Simulation summary

| Crystal | Space group | Functional | Remark | Electron effective mass m* [mₑ] |
|---|---|---|---|---|
| ordered BaS₀.₂₅Se₀.₇₅ | Pmmm, No. 47 | r2SCAN | doubtful | 0.43 |
| K₃Na₃Sb₂AsH₃ | R3, No. 146 | LDA | - | 0.19 |
| Zn₂WMoN₄ | P6̄m2, No. 187 | r2SCAN-L | - | 0.51 |
| PbMg₄Te₂Se₃ | Cm, No. 8 | rev-vdW-DF2 | - | 0.74 |
| CsKRb2Mg4Bi4 | I4mm | PBEsol | - | 0.06 |
| NaAlSiSe₄ | I4̄, No. 82 | r2SCAN+D3(BJ)+SOC | - | 0.65 |
| ordered Sn₀.₅Si₂.₅N₄ | Pm, No. 6 | PBEsol | - | 0.51 |
| PbGe₃Sn₂S₂Se₄ | Amm2, No. 38 | PBEsol | - | 0.25 |
| ordered Mg₀.₅Cd₀.₅O | Pmmn, No. 59 | HSE06 | - | 0.26 |
| K5BrI4 | I4/mmm | PBEsol | - | 0.34 |
| LuWN₃ | Ama2, No. 40 | PBEsol | - | 0.99 |
| CsRbThGeS4 | P2/m | r2SCAN+SOC | - | 0.72 |
| Na₆S₂Se | I4/mmm, No. 139 | LDA | - | 0.26 |
| K₂CdSnBr₆ | R3, No. 146 | r2SCAN | - | 0.40 |
| KCaBN2 | I-4m2 | PBEsol | - | 0.52 |
| SrGeSb₂O₈ | C2/m, No. 12 | HSE06 | - | 0.40 |
| Pb₈S₃SeTe₄ | R3̄m, No. 166 | HSE06 | - | 0.15 |
| KNaCa2Cl2Br4 | Amm2 | PBEsol | - | 0.36 |
| Zn6S2TeSe3 | P1 | r2SCAN | - | 0.14 |
| ZnIn₄P₄S | R3m, No. 160 | HSE06 | - | 0.11 |
| AuBSe₂ | I4̄2d, No. 122 | SOGGA11 | - | 0.12 |
| Be₂Zn₂S₃Se | Pm, No. 6 | r2SCAN+D4 | - | 0.54 |
| SrCaMgS₃ | C2/c, No. 15 | AK13 | - | 0.58 |
| Rb2AcYTe4 | P2/m | r2SCAN | doubtful | 0.52 |